Simulation summary

- CH2C(O)CHC(CH)O adsorbed on Rh(100): rev-vdW-DF2 (remark: this method missed its lab check) formation energy w.r.t. CH$_4$(g) + H$_2$O(g) + H$_2$(g) 4.66 eV